The reaction O-H* + SiMe3(OMe) → O-SiMe3* + MeOH (SiMe3(OMe) = methoxytrimethylsilane) on amorphous SiO2 with 4.1 OH/nm² (1.45 nm² slab cell, gas phase at 10 Pa) was studied in transition-state theory on optB88-vdW//r2SCAN+rVV10 (remark: r2SCAN+rVV10 missed its lab check on sticking probabilities; one patch of a glass that a learned potential made; the slab has a lower form), where its Arrhenius activation energy at 250 °C, relative to the adsorbed state equals 1.53 eV, its log10 of the first-order rate constant for reaction of the adsorbed species, in s⁻¹, at 250 °C equals -3.3, its log10 of the back-reaction rate constant in s⁻¹ at 250 °C equals -1.3 and its log10 of the probability of reaction per gas-surface collision at 250 °C equals -10.4.